Simulation summary

Ga3AlPSb3 (Cm) was studied in PBE+D3, where its calculated energy gap between occupied and unoccupied states equals 0.000 eV.